First-principles data

Ba2CdB6O12 (R-3, rhombohedral), electrons
functional: r2SCAN + SOC
Seebeck coefficient at 600 K (doping 1e+18 per cm³): -510 μV/K
Seebeck coefficient at 600 K (doping 1e+19 per cm³): -314 μV/K
Seebeck coefficient at 600 K (doping 1e+20 per cm³): -136 μV/K

NH4V(NH3)O(PO4) (P21, monoclinic)
functional: r2SCAN+U+rVV10 and HSE06
strongest infrared line: 3181 cm-1
strongest infrared line's intensity: 1349 km/mol
total infrared intensity: 12398 km/mol
highest polar longitudinal frequency: 3502 cm-1